First-principles data

The point defect Fe$_{\mathrm{i}}$ in zinc-blende BN was studied in G0W0@r2SCAN + r2SCAN relaxation energies (remark: a lower state may be missing; less sure for a partly filled d or f shell; the host's gap may be too narrow; not converged with the cell's size; not checked against measurements), where its (+1/+2) defect level above the top of the valence band equals 2.81 eV.
Within HSE06 on r2SCAN geometries, an In atom (neighbours O at 2.07, 2.11, 2.12, 2.17 and 2.17 Å; nearest metal Zn at 2.95 Å; 3.2 Å from the defect) at interstitial H (charge 0; as H on metal; nearest metals Zn at 1.9 Å, Zn at 2.2 Å, Zn at 2.7 Å, Zn at 2.7 Å and Zn at 2.9 Å) in amorphous In-Zn-O with In:Zn = 1:3 (remark: a learned potential made the glass; this method's Ga and In couplings were 30 to 70% too small in two measured radicals; the isotropic part lacks core polarization; this form is never the stable one in HSE06) is found to have a ¹¹⁵In hyperfine tensor average (A$_{xx}$ + A$_{yy}$ + A$_{zz}$)/3 of -25.2 MHz, a principal hyperfine parameter A$_{ii}$ of ¹¹⁵In (smallest in magnitude) of -24.8 MHz, an intermediate-magnitude principal value of the ¹¹⁵In hyperfine tensor of -24.9 MHz and a largest-magnitude principal value of the ¹¹⁵In hyperfine tensor of -26.0 MHz.
the reaction Ti(N(CH3)2)4* + H* → Ti(N(CH3)2)3* + HN(CH3)2* on Si-terminated TiSi(210) (axes b < c < a) was studied in harmonic transition-state theory on optB88-vdW//rev-vdW-DF2 (remark: the same calculation in rev-vdW-DF2 missed its lab check on barriers), where its log10 of the forward reaction rate per site in s⁻¹ at unit coverages and 200 °C equals 5.6, its log10 of the forward reaction rate per site in s⁻¹ at unit coverages and 300 °C equals 6.9, its log10 of the forward reaction rate per site in s⁻¹ at unit coverages and 400 °C equals 7.9 and its 300 °C reverse rate constant per site at unit coverages, log10(k/s⁻¹) equals -1.7.
Within transition-state theory on rev-vdW-DF2//r2SCAN+rVV10, the reaction [CH3S]* + Hf(NMe2)4 → NMe2* + [CH3S]Hf(NMe2)3 (Hf(NMe2)4 = tetrakis(dimethylamido)hafnium) at a full inhibitor layer of methanethiol (bound by MeSH + OH* → CH3S* + H2O; 3.3 per nm²) on amorphous HfO$_2$ with 6.7 OH/nm² (lateral cell area 1.19 nm², under 10 Pa of gas) (remark: not checked against measurements; from a constrained structure, not a true saddle; one patch of a glass that a learned potential made; the products lie above the transition state; with estimated vibrations) is found to have a lg(k/s⁻¹) for the reaction starting from the adsorbed state, 250 °C of 6.4.
Within ωB97M-V/C-PCM//B3LYP-D4, the aqueous cleavage of the Hf-N bond of Hf(OH)3-NH2 (a cluster model of the oxidised surface of a nitride of Hf) by acid hydrolysis with H3O⁺ (3 further explicit waters, etchant at 1 mol/L, hydrolysis) (remark: this method missed its lab check; includes the metal's uptake of water; the metal may hold too few waters) is found to have a Gibbs free energy of the reactant complex relative to the separated reactants at 25 °C of -185.9 kJ mol⁻¹, a Gibbs free energy of activation for Hf–N bond cleavage at 25 °C relative to the separated reactants of -116.4 kJ mol⁻¹ and a ΔG of the product complex vs. separated reactants (25 °C) of -174.4 kJ mol⁻¹.
monoclinic (P21/c) HfO2 with Ce on 6.25% of the cation sites (clamped to the polar phase's (111) plane at +2% biaxial strain, in its own lowest orientation, one quasi-random Hf30Ce2O64 cell) was studied in r2SCAN+rVV10 (remark: not checked against measurements), where its pseudocubic lattice parameter, shortest axis equals 4.965 Å, its intermediate pseudocubic lattice parameter equals 5.118 Å and its max(a$_{pc}$, b$_{pc}$, c$_{pc}$) equals 5.324 Å.
Within harmonic transition-state theory on r2SCAN+rVV10//rev-vdW-DF2, the decomposition of chemisorbed or physisorbed SiHCl$_3$ to surface-bound SiCl$_3$ and H on Co/Si-terminated CoSi$_2$(110) (remark: the same calculation in rev-vdW-DF2 missed its lab check on barriers; it probably has a faster way to split; no saddle was found on the path) is found to have a 300 °C reverse rate constant per site at unit coverages, log10(k/s⁻¹) of 3.8 and a log10 of the reaction probability per gas-surface collision at 300 °C of -0.1.
the Σ5 (430)/(100)[001] asymmetric tilt grain boundary in rock-salt TiN was studied in r2SCAN + Landauer transport (remark: this method missed its lab check on pure metals' clean boundaries; may not be converged), where its ASR (area-specific resistance) equals 1.78 fΩ m², its mean electron reflectivity seen from the (430) grain equals 69.6 %, its mean electron reflectivity seen from the (100) grain equals 66.3 % and its area-normalised Landauer conductance, G/A equals 0.3810 ×10¹⁵ S/m².
the aqueous oxidation of the Si-Si bond of SiHF2-SiH3 (a cluster model of silicon) by HO2⁻ (3 further explicit waters, etchant at 1 mol/L, multistep oxidation) was studied in LC-ωPBE-D3(BJ)/SMD//B3LYP-D4 (remark: this method missed its lab check; the change with temperature is unreliable; another path, with a much lower barrier, may be taken instead), where its log10 of the per-bond transition state theory rate in s⁻¹ at 80 °C in 1 M etchant equals 5.1.
Within r2SCAN+rVV10, wurtzite ZnO with 16.7% Sr on the cation sublattice (zero pressure, one Zn$_{40}$Sr$_8$O$_{48}$ SQS) (remark: not checked against measurements) is found to have a unit-cell edge length a of 3.343 Å and a lattice parameter c of 5.294 Å.
Within PBEsol + dilute-defect thermodynamics, the point defect Pt$_{\mathrm{Al}}$ in PtAl$_2$ in #225 (remark: not checked against measurements) is found to have a low-temperature effective formation energy at exact stoichiometry of 2.57 eV.
A Ga atom (bonded to 5 O; to 4 O without the defect; 2.48 Å from the defect) at interstitial H (charge -1; as a hydroxyl; nearest metals Ga at 2.5 Å, Zn at 2.7 Å, In at 3.0 Å, In at 3.2 Å and Zn at 3.6 Å) in amorphous-phase InGaZnO$_4$ was studied in LAK on r2SCAN geometries (remark: such values missed their lab check; a learned potential made the glass; metals trap two of the electrons, and in HSE06 such forms are almost never as stable as charge +1; includes a lasting rearrangement of the glass), where its quadrupole interaction constant C_Q of the ⁷¹Ga nucleus equals 21.3 MHz.